reaction HF* → F* + H* on Si-terminated IrSi(011) (axes b < a < c) precovered with 10.2 F per nm², periodic surface cell of 1.57 square nanometres | rev-vdW-DF2 (remark: the layer has a lower arrangement that the search missed; the surface itself rearranges; counts from the reactant's rearranged layer; the search may have missed a lower arrangement of the layer; may include a further rebuilding of the surface) | stretched F-H bond length in the TS geometry (bond breaking): 1.38 Å | magnitude of the TS imaginary frequency with the slab atoms held fixed: 805 cm-1 | q_Bader(ads) at the TS: -0.33 e | ΔE_ZPE‡ for the forward reaction: -0.14 eV